Mg-Zr-Cd compound MgZrCd (P4/nmm, No. 129) | r2SCAN meta-GGA | energy of formation: -0.12 eV/atom
Mg₅HgS₄Te₂ (P3m1, No. 156) | WC | energy of formation: -0.99 eV/atom
Hf₃NbC₂N₂ (R3m, No. 160) | r2SCAN+D3(BJ)+SOC (remark: doubtful: it includes the strain energy of another functional's geometry) | energy of formation: -1.44 eV/atom
BiSbTe₃ (R3m, No. 160) | r2SCAN meta-GGA | energy of formation: 0.04 eV/atom
RaCaScNbO₆ (F4̄3m, No. 216) | HSE06 hybrid DFT | energy of formation: -3.16 eV/atom
Cr-Ir compound Cr₅Ir (P4/mmm, No. 123) | r2SCAN meta-GGA (remark: doubtful) | energy of formation: 0.01 eV/atom
indium gallium arsenide (InGaAs₂) (Imma, No. 74) | OFR2 (remark: doubtful: it includes the strain energy of another functional's geometry) | energy of formation: -0.07 eV/atom
Co6HfTiNbSi6 (Fmm2) | r2SCAN meta-GGA | energy of formation: -0.58 eV/atom
Co-Ni compound Co₂Ni₃ (I4/mmm, No. 139) | DFT (PBEsol) | energy of formation: -0.01 eV/atom
silver tantalum iodide (AgTaI₆) (C2/m, No. 12) | DFT-LDA (remark: doubtful: it includes the strain energy of another functional's geometry) | energy of formation: -0.74 eV/atom
Au6In2Ag (C2/m) | WC | energy of formation: -0.11 eV/atom
cadmium zinc selenide (CdZn₆Se₇) (R3m, No. 160) | r2SCAN+SOC | energy of formation: -0.82 eV/atom
palladium cobalt nickel boride (PdCoNi₂B₄) (Pm, No. 6) | WC (remark: doubtful: it includes the strain energy of another functional's geometry) | energy of formation: -0.20 eV/atom
ScSF (Pmmn, No. 59) | DFT-LDA (remark: doubtful: it includes the strain energy of another functional's geometry) | energy of formation: -2.92 eV/atom
Sc₆In₂CN (P4/mmm, No. 123) | HSE06 hybrid DFT (remark: doubtful: it includes the strain energy of another functional's geometry) | energy of formation: -1.04 eV/atom
platinum iridium nickel germanide (PtIr₂NiGe₄) (Pm, No. 6) | r2SCAN meta-GGA | energy of formation: -0.40 eV/atom
gallium bismuth nitride (Ga₄Bi₃N) (Pm3̄m, No. 221) | LAK | energy of formation: 0.77 eV/atom
NpBr4 (I41/amd) | r2SCAN meta-GGA | energy of formation: -1.74 eV/atom; vs measured: NpBr4 (C2/m): formation enthalpy = -184.5 kcal/mol (298 K, solution calorimetry)
Co5Fe3 (Cmmm) | HSE06 hybrid DFT (remark: doubtful: it includes the strain energy of another functional's geometry) | energy of formation: -0.32 eV/atom
ZrSiC₂ (P3m1, No. 156) | TPSS (remark: doubtful: it includes the strain energy of another functional's geometry) | energy of formation: -0.11 eV/atom
Fe-Pt-Co compound Fe₂Pt₃Co₂ (C2/m, No. 12) | r2SCAN meta-GGA | energy of formation: -0.16 eV/atom
Mg2RhAl (P63/mmc) | OFR2 | energy of formation: -0.47 eV/atom
mercury zinc telluride (HgZn₂Te₃) (Cc, No. 9) | DFT (PBEsol) | energy of formation: -0.32 eV/atom
calcium tantalum oxide (CaTaO₃) (I4/mcm, No. 140) | DFT (PBEsol) | energy of formation: -2.88 eV/atom